Br4Cs2I2Th (C2/m, No. 12) by hybrid DFT (HSE06) (remark: doubtful: it includes the strain energy of another functional's geometry) => E_mix (ref. Cs2ThI6 and Cs2ThBr6, both P-3m1) 1.035 meV per atom